Computed values

DFT-r2SCAN run on Al2TeSe2 (space group Cc) finished: net spin moment = 0.00 μB/atom
DFT-r2SCAN run on Ti6C (space group P-31m) finished: net spin moment = 0.00 μB/atom
r2SCAN+rVV10 run on Bi2SnTe4 (space group R-3m) finished: net spin moment = 0.00 μB/atom
r2SCAN+rVV10 run on Y4CN (space group Imma) finished: net spin moment = 0.00 μB/atom
DFT-r2SCAN run on InAsSe (space group Pnma) finished: net spin moment = 0.00 μB/atom
r2SCAN+rVV10 run on Rb2AgNbS4 (space group Fddd) finished: net spin moment = 0.00 μB/atom
DFT-r2SCAN run on Fe5Zn3 (space group Cmmm) finished: net spin moment = 1.66 μB/atom
DFT-r2SCAN run on Sc4CoPt3 (space group Pmmm) finished: net spin moment = 0.00 μB/atom
DFT-r2SCAN run on Mg8AlSb7F40 (space group P1) finished: net spin moment = 0.00 μB/atom
r2SCAN+rVV10 run on Mg2GeSe4 (space group I-4) finished: net spin moment = 0.00 μB/atom
optB86b-vdW run on MgTiN2 (space group R-3m) finished: net spin moment = 0.00 μB/atom
HSEsol run on Ag8Mg16Ga7SbTe32 (space group I-42m) finished: net spin moment = 0.00 μB/atom
DFT-r2SCAN run on Zn15Hf16WO48 (space group P1) finished: net spin moment = 0.03 μB/atom
DFT-r2SCAN run on Pd6Au2Al (space group P4_2/mnm) finished: net spin moment = 0.00 μB/atom
DFT-HSE06 run on Ga4SnSb2Se (space group I-42m) finished: net spin moment = 0.00 μB/atom
DFT-r2SCAN run on A15 Mo3Os (space group Pm-3n) finished: net spin moment = 0.00 μB/atom